Calculated properties

gaseous HfCl3(NHtBu), name: (tert-butylamido)trichlorohafnium; binary-encounter-Bethe (BEB) theory on G0W0 levels//ωB97X-D3(BJ) (remark: not checked against measurements); peak total electron-impact ionisation cross-section: 28.0 Å²; incident electron energy at maximum ionization cross section: 72 eV
Al (Fm-3m), Ti-B pair (Ti on Al's site and interstitial B), 108-site supercell, 4.46 Å apart, sharing 1 host neighbour, B beside 6 Al; RPBE on rescaled r2SCAN geometries (remark: not checked against measurements; the interaction reaches far, so further shells and periodic images may matter; may not be converged with the k-mesh); binding energy Eb (positive values indicate an attractive interaction): 0.093 eV
quartz (SiO2) (P3_221), Al(Si)–C(Si) complex, μ_tot(q = +1) = 2 μB, μ_tot(q = 0) = 1 μB; r2SCAN (remark: this method missed its lab check); (+1/0) donor level above the valence band: 0.03 eV; donor ionization energy (+1/0): 6.58 eV
the reaction Ni(CH2CHCH2)(Cp)* + O* → Ni(Cp)* + CH2CHCH2O* on Ni(111); rev-vdW-DF2 (remark: this method missed its lab check; the path may rise further; only an estimate, as no saddle converged); Ea relative to separately adsorbed reactants: 0.41 eV
fluorinated anatase TiO2(101), with 5.2 terminal F and 5.2 bridging F per nm², after adsorbing 6.9 HF per nm², A = 1.16 nm² per surface cell; HSE06//r2SCAN+rVV10 (remark: a rebuilt layer, which a real surface needn't reach); vacuum level shift relative to the unmodified surface, referenced to the electrostatic potential deep in the slab: -0.33 eV
amorphous Ga-Zn oxide (Ga:Zn = 1:1), O atom (bonded to 2 Ga and 2 Zn; to 1 Ga and 2 Zn without the defect; 3.30 Å from the defect) at interstitial H (charge -1; as a hydroxyl; nearest metals Zn at 2.2 Å, Zn at 2.3 Å, Ga at 2.4 Å, Ga at 2.5 Å and Zn at 2.6 Å); r2SCAN (remark: not checked against measurements; a learned potential made the glass; metals trap two of the electrons; includes a lasting rearrangement of the glass; without the cell's charged background, about 0.2 eV higher per unit of positive charge; with the core hole its sign may differ); initial-state O 1s core-level binding energy shift relative to the O average in the defect-free film: -0.01 eV; defect-induced initial-state shift in the O 1s binding energy of the same atom: -0.15 eV
cubic InP (F-43m), Ni(In) defect, 1 × 10^20 defects per cm^3, each with charge -1 and 2 unpaired electrons, no phonon scattering by free carriers; r2SCAN + T-matrix and Boltzmann transport (remark: this method missed its lab check on dopants that give free carriers; leaves out scattering by the defect's spin or reorientation); average phonon-defect relaxation rate 1/τ at 0.5 THz, mass mismatch only: 0.012 ns⁻¹; average phonon-defect relaxation rate 1/τ at 1 THz, mass mismatch only: 0.24 ns⁻¹; average phonon-defect relaxation rate 1/τ at 1.5 THz, mass mismatch only: 1.9 ns⁻¹; average phonon-defect relaxation rate 1/τ at 2 THz, mass mismatch only: 12 ns⁻¹; average phonon-defect relaxation rate 1/τ at 3 THz, mass mismatch only: 64 ns⁻¹
amorphous GaZnO_x (Ga/Zn = 5/1), Ga atom (bonded to 5 O at 1.90 to 1.95 Å), pristine, quenched model 5; r2SCAN (remark: such values missed their lab check; a learned potential made the glass); C_Q(⁷¹Ga): 17.8 MHz; ηQ: 0.57
unmodified titanium (0001), ordered monolayer of the phosphonic acid C8H19O3P (R-PO(OH)2 → RPO3H* + ½ H2, R = octyl), areal density 3.37 nm⁻², 1-molecule supercell; rev-vdW-DF2 (remark: r2SCAN+rVV10's magnetism here may be an artefact; a packing that reacted further is lower, so the layer may not last; without spin, though the layer may be magnetic); total number of gauche linkages in the tails: 0 per cell; average number of molecule–surface bonds: 4 per molecule; average O(molecule)–Ti(surface) bond distance: 2.20 Å
Al–ligand bond cleavage in Al(CH3CH(CH2)CH3)2* yielding Al(CH3CH(CH2)CH3)* and CH3CH(CH2)CH3* on the Al/Ru-terminated RuAl(110) slab; optB88-vdW//rev-vdW-DF2 (remark: this method puts whole depositions too far uphill); reaction energy for separately adsorbed reactants and products: -0.20 eV
amorphous InZnO_x (In/Zn = 1/3), O atom (bonded to 1 In and 3 Zn; 3.35 Å from the defect) (the higher in coupling of 2 such) at an O vacancy holding one H (charge -1; as H on metal; the missing O was bonded to 1 In and 3 Zn; nearest metals Zn at 1.5 Å, Zn at 1.9 Å, In at 2.2 Å, Zn at 2.7 Å and Zn at 2.9 Å); HSE06 on r2SCAN geometries (remark: such values missed their lab check; a learned potential made the glass; it may ionize in a larger cell; metals trap two of the electrons, and in HSE06 such forms are almost never as stable as charge +1); nuclear quadrupole coupling constant C_Q of ¹⁷O: -2.62 MHz
Si-Ge bond breaking by HF2⁻(aq) in SiGe modeled as a SiF3-Ge(GeH3)3 cluster, 1 M etchant, 3 more waters treated explicitly, associative channel; r2SCAN-D4/SMD//B3LYP-D4 (remark: this method missed its lab check; in ωB97M-V/SMD it lies below a neighboring minimum, so is no barrier from that side); Gibbs free energy of the fourth transition state (H transfer) relative to the separated reactants at 25 °C: -36.8 kJ/mol